Calculated properties

gas-phase ligand exchange Ru(acac)2(CO)2 + Al(CH3)2Cl → Ru(acac)Cl(CO)2 + Al(acac)(CH3)2, acac: acetylacetonate; ωB97X-D3(BJ); ΔS of reaction at 1 bar and 298 K: 14.6 J/(mol K); zero-point vibrational energy contribution to the heat of reaction: -0.8 kJ/mol
gas-phase addition Mo((CH3)3CN)2(N(CH3)2)2 + HCl → Mo((CH3)3CNH)((CH3)3CN)(N(CH3)2)2Cl; ωB97X-D3(BJ); ΔS of reaction at 1 bar and 298 K: -178.4 J/(mol K); zero-point vibrational energy contribution to the heat of reaction: 22.2 kJ/mol
gas-phase ligand exchange SnCl2 + Al(N(CH3)2)3 → Sn(N(CH3)2)Cl + Al(N(CH3)2)2Cl; ωB97X-D3(BJ); ΔS of reaction at 1 bar and 298 K: 15.0 J/(mol K); zero-point vibrational energy contribution to the heat of reaction: 1.5 kJ/mol
gas-phase conversion of WCl<sub>6</sub> to WBrCl<sub>5</sub> via protonolysis by HBr with release of HCl; ωB97X-D3(BJ); ΔS of reaction at 1 bar and 298 K: 13.3 J/(mol K); zero-point vibrational energy contribution to the heat of reaction: 0.4 kJ/mol
gas-phase abstraction Pt(CH3)3Cp + OH → Pt(CH2)(CH3)2Cp + H2O; ωB97X-D3(BJ); ΔS of reaction at 1 bar and 298 K: 12.4 J/(mol K)
gas-phase conversion of WF<sub>6</sub> to W(PH<sub>2</sub>)F<sub>5</sub> via protonolysis by PH<sub>3</sub> with release of HF; ωB97X-D3(BJ); ΔS of reaction at 1 bar and 298 K: 21.9 J/(mol K); zero-point vibrational energy contribution to the heat of reaction: 1.9 kJ/mol
the gas-phase protolysis GeCl3OH + H2O → GeCl2(OH)2 + HCl; ωB97X-D3(BJ); ΔS of reaction at 1 bar and 298 K: -2.5 J/(mol K); zero-point vibrational energy contribution to the heat of reaction: -5.4 kJ/mol
silylation channel of the gas-phase MoCl<sub>5</sub> + Si<sub>2</sub>Cl<sub>6</sub> reaction leading to Mo(SiCl<sub>3</sub>)Cl<sub>4</sub> + SiCl<sub>4</sub>; ωB97X-D3(BJ) (remark: an atom bridges the metal and another atom in the product); ΔS of reaction at 1 bar and 298 K: -13.7 J/(mol K); zero-point vibrational energy contribution to the heat of reaction: 1.0 kJ/mol
gas-phase conversion of W(NH<sub>2</sub>)F<sub>5</sub> to W(NH<sub>2</sub>)<sub>2</sub>F<sub>4</sub> via protonolysis by NH<sub>3</sub> with release of HF; ωB97X-D3(BJ); ΔS of reaction at 1 bar and 298 K: -9.7 J/(mol K); zero-point vibrational energy contribution to the heat of reaction: -1.0 kJ/mol
Ta((CH<sub>3</sub>)<sub>3</sub>CN)(N(CH<sub>3</sub>)<sub>2</sub>)3 + SiH<sub>4</sub> → Ta((CH<sub>3</sub>)<sub>3</sub>CNH)(N(CH<sub>3</sub>)<sub>2</sub>)3(SiH<sub>3</sub>) (addition, gas phase); ωB97X-D3(BJ); ΔS of reaction at 1 bar and 298 K: -151.5 J/(mol K); zero-point vibrational energy contribution to the heat of reaction: 16.7 kJ/mol
the gas-phase protolysis WH2Cp2 + PH3 → WH2(PH2)Cp + CpH; ωB97X-D3(BJ); ΔS of reaction at 1 bar and 298 K: 49.9 J/(mol K); zero-point vibrational energy contribution to the heat of reaction: -2.8 kJ/mol
gas-phase reaction HfH4 + NH3 → HfH3(NH2) + H2; PBE0-D3(BJ) (remark: not checked against measurements); reaction entropy ΔS<sub>r</sub> (298 K, 1 bar): 0 J/(mol K)
protolytic elimination of HI from TiI4 + CH3CH2OH to form Ti(CH3CH2O)I3 in the gas phase; ωB97X-D3(BJ); ΔS of reaction at 1 bar and 298 K: 9.6 J/(mol K); zero-point vibrational energy contribution to the heat of reaction: -12.7 kJ/mol
gas-phase conversion of Ta(OH)I<sub>4</sub> to Ta(OH)<sub>2</sub>I<sub>3</sub> via protonolysis by H<sub>2</sub>O with release of HI; ωB97X-D3(BJ); ΔS of reaction at 1 bar and 298 K: -8.1 J/(mol K); zero-point vibrational energy contribution to the heat of reaction: -6.9 kJ/mol
the gas-phase ligand exchange Ti(CH3CH(CH3)O)4 + SiH2Cl2 → Ti(CH3CH(CH3)O)3Cl + SiH2ClOCH(CH3)2; ωB97X-D3(BJ); ΔS of reaction at 1 bar and 298 K: 13.2 J/(mol K); zero-point vibrational energy contribution to the heat of reaction: 2.4 kJ/mol
the gas-phase protolysis Ti(CH3)2Cp2 + CH3OH → Ti(CH3O)(CH3)Cp2 + CH4; ωB97X-D3(BJ); ΔS of reaction at 1 bar and 298 K: -21.7 J/(mol K); zero-point vibrational energy contribution to the heat of reaction: -0.4 kJ/mol
Rh(Me-amd)(CO)<sub>2</sub>(g) + H(g) → Rh(CH<sub>3</sub>NC(CH<sub>3</sub>)NCH<sub>2</sub>)(CO)<sub>2</sub>(g) + H<sub>2</sub>(g), Me-amd: N,N'-dimethylacetamidinate; ωB97X-D3(BJ); ΔS of reaction at 1 bar and 298 K: 9.6 J/(mol K)
gas-phase conversion of HfI<sub>4</sub> to Hf(PH<sub>2</sub>)I<sub>3</sub> via protonolysis by PH<sub>3</sub> with release of HI; ωB97X-D3(BJ); ΔS of reaction at 1 bar and 298 K: 28.9 J/(mol K); zero-point vibrational energy contribution to the heat of reaction: -8.4 kJ/mol
vapor-phase conversion of Ga(C<sub>2</sub>H<sub>5</sub>)<sub>3</sub> and CF<sub>3</sub> into Ga(C<sub>2</sub>H<sub>4</sub>)(C<sub>2</sub>H<sub>5</sub>)<sub>2</sub> and CHF<sub>3</sub> by an abstraction mechanism; ωB97X-D3(BJ); ΔS of reaction at 1 bar and 298 K: -7.2 J/(mol K); zero-point vibrational energy contribution to the heat of reaction: 3.0 kJ/mol
vapor-phase conversion of RuH<sub>2</sub>(PF<sub>3</sub>)<sub>4</sub> and OH into RuH(PF<sub>3</sub>)<sub>4</sub> and H<sub>2</sub>O by an abstraction mechanism; ωB97X-D3(BJ); ΔS of reaction at 1 bar and 298 K: 9.7 J/(mol K); zero-point vibrational energy contribution to the heat of reaction: 11.1 kJ/mol
vapor-phase conversion of InF3 and SiCl4 into InClF2 and SiCl3F by exchange of ligands; ωB97X-D3(BJ); ΔS of reaction at 1 bar and 298 K: 18.4 J/(mol K); zero-point vibrational energy contribution to the heat of reaction: 1.7 kJ/mol
gas-phase abstraction Cu(P(CH3)3)(acac) + CH3 → Cu(CH3C(O)CHC(CH2)O)(P(CH3)3) + CH4, acac: acetylacetonate; ωB97X-D3(BJ); ΔS of reaction at 1 bar and 298 K: -7.0 J/(mol K); zero-point vibrational energy contribution to the heat of reaction: 4.6 kJ/mol
gas-phase protolysis Ti(CH<sub>3</sub>CH(CH<sub>3</sub>)O)4 + CH<sub>3</sub>OH → Ti(CH<sub>3</sub>CH(CH<sub>3</sub>)O)3(CH<sub>3</sub>O) + CH<sub>3</sub>CH(CH<sub>3</sub>)OH; ωB97X-D3(BJ); ΔS of reaction at 1 bar and 298 K: 23.9 J/(mol K); zero-point vibrational energy contribution to the heat of reaction: 0.2 kJ/mol
exchange reaction HfI<sub>4</sub>(g) + SiH(CH<sub>3</sub>)<sub>3</sub>(g) → HfHI<sub>3</sub>(g) + SiI(CH<sub>3</sub>)<sub>3</sub>(g); ωB97X-D3(BJ); ΔS of reaction at 1 bar and 298 K: 21.4 J/(mol K); zero-point vibrational energy contribution to the heat of reaction: -3.4 kJ/mol